r2SCAN shifted to the HSE06 gap predicts that NdZnB5O10 (space group P21/c) (remark: 4f levels left out) has a direct absorption edge (α = 1 μm⁻¹) of 7.65 eV, a calculated E_onset − Eg of 0.44 eV, a direct absorption edge (α = 10 μm⁻¹) of 8.05 eV, an α_dir(589 nm) of 0.00 per μm and a photovoltaic efficiency limit of a 0.5 μm film from direct optical transitions of 0.0 %.

r2SCAN+rVV10 shifted to the HSE06 gap predicts that Br4TlY (space group #12) has a direct absorption edge (α = 1 μm⁻¹) of 4.58 eV, a calculated E_onset − Eg of 1.04 eV, a direct absorption edge (α = 10 μm⁻¹) of 4.92 eV, an α_dir(589 nm) of 0.00 per μm and a photovoltaic efficiency limit of a 0.5 μm film from direct optical transitions of 0.1 %.

r2SCAN shifted to the HSE06 gap gives CdGe2Na4Se6 (space group #5) a direct absorption edge (α = 1 μm⁻¹) of 2.93 eV, a calculated E_onset − Eg of 0.05 eV, a direct absorption edge (α = 10 μm⁻¹) of 3.23 eV, an α_dir(589 nm) of 0.00 per μm and a photovoltaic efficiency limit of a 0.5 μm film from direct optical transitions of 5.4 %.

r2SCAN+rVV10 shifted to the HSE06 gap predicts that Br6CaRbSb (space group #149) has a direct absorption edge (α = 1 μm⁻¹) of 3.73 eV, a calculated E_onset − Eg of 0.00 eV, a direct absorption edge (α = 10 μm⁻¹) of 3.88 eV, an α_dir(589 nm) of 0.00 per μm and a photovoltaic efficiency limit of a 0.5 μm film from direct optical transitions of 0.4 %.

r2SCAN shifted to the HSE06 gap gives B6Ba3Ge2O16 (space group #2) a direct absorption edge (α = 1 μm⁻¹) of 7.01 eV, a calculated E_onset − Eg of 0.71 eV, a direct absorption edge (α = 10 μm⁻¹) of 7.66 eV, an α_dir(589 nm) of 0.00 per μm and a photovoltaic efficiency limit of a 0.5 μm film from direct optical transitions of 0.0 %.

r2SCAN shifted to the HSE06 gap predicts that ordered NaBr0.2Cl0.8 (space group #166) has a direct absorption edge (α = 1 μm⁻¹) of 5.79 eV, a calculated E_onset − Eg of 0.26 eV, a direct absorption edge (α = 10 μm⁻¹) of 6.92 eV, an α_dir(589 nm) of 0.00 per μm and a photovoltaic efficiency limit of a 0.5 μm film from direct optical transitions of 0.0 %.

r2SCAN shifted to the HSE06 gap predicts that BaAl2O4 (space group Pnma) has a direct absorption edge (α = 1 μm⁻¹) of 4.45 eV, a calculated E_onset − Eg of 0.07 eV, a direct absorption edge (α = 10 μm⁻¹) of 6.36 eV, an α_dir(589 nm) of 0.00 per μm and a photovoltaic efficiency limit of a 0.5 μm film from direct optical transitions of 0.0 %.

r2SCAN shifted to the HSE06 gap gives CaCs2O7Ta2 (space group #139) a direct absorption edge (α = 1 μm⁻¹) of 4.74 eV, a calculated E_onset − Eg of 1.18 eV, a direct absorption edge (α = 10 μm⁻¹) of 5.36 eV, an α_dir(589 nm) of 0.00 per μm and a photovoltaic efficiency limit of a 0.5 μm film from direct optical transitions of 0.0 %.

r2SCAN+rVV10 shifted to the HSE06 gap predicts that C13H12N2O (space group P-1) has a direct absorption edge (α = 1 μm⁻¹) of 4.19 eV, a calculated E_onset − Eg of 0.02 eV, a direct absorption edge (α = 10 μm⁻¹) of 4.28 eV, an α_dir(589 nm) of 0.00 per μm and a photovoltaic efficiency limit of a 0.5 μm film from direct optical transitions of 0.0 %.

r2SCAN+rVV10 shifted to the HSE06 gap gives PtC10N2H8Cl4 (space group P-1) a direct absorption edge (α = 1 μm⁻¹) of 3.95 eV, a calculated E_onset − Eg of 0.29 eV, a direct absorption edge (α = 10 μm⁻¹) of 4.06 eV, an α_dir(589 nm) of 0.00 per μm and a photovoltaic efficiency limit of a 0.5 μm film from direct optical transitions of 0.3 %.

r2SCAN shifted to the HSE06 gap gives NaHSO4 (space group P21/c) a direct absorption edge (α = 1 μm⁻¹) of 8.78 eV, a calculated E_onset − Eg of 1.13 eV, a direct absorption edge (α = 10 μm⁻¹) of 9.68 eV, an α_dir(589 nm) of 0.00 per μm and a photovoltaic efficiency limit of a 0.5 μm film from direct optical transitions of 0.0 %.

r2SCAN shifted to the HSE06 gap predicts that F4KLiSn (space group #11) has a direct absorption edge (α = 1 μm⁻¹) of 4.22 eV, a calculated E_onset − Eg of 0.29 eV, a direct absorption edge (α = 10 μm⁻¹) of 4.26 eV, an α_dir(589 nm) of 0.00 per μm and a photovoltaic efficiency limit of a 0.5 μm film from direct optical transitions of 0.0 %.